1. MnV2O7 (No. 4): r2SCAN+U bulk modulus K 50 GPa
2. GaSiTe (No. 164): r2SCAN+D4 bulk modulus K 32 GPa
3. HfMnSi (No. 62): DFT (r2SCAN) bulk modulus K 137 GPa
4. Hf2CuAl9 (P4/mmm): DFT (r2SCAN) bulk modulus K 109 GPa
5. Ti3Sn (No. 225): DFT (r2SCAN) bulk modulus K 116 GPa
6. GdBi16CrGe14Te48 (P31m): r2SCAN+rVV10 bulk modulus K 25 GPa
7. Hg2CdZnS4 (No. 25): DFT (r2SCAN) bulk modulus K 63 GPa
8. LuIn3O6 (R3): DFT (r2SCAN) bulk modulus K 172 GPa
9. PbLu4Bi7Te18 (No. 164): r2SCAN+rVV10 bulk modulus K 30 GPa
10. Nb2MoO8 (Cmcm): r2SCAN+rVV10 bulk modulus K 150 GPa
11. BeZn2P6 (No. 33): DFT (r2SCAN) bulk modulus K 80 GPa
12. Li4Ru6Ga2Al5 (No. 139): DFT (r2SCAN) bulk modulus K 64 GPa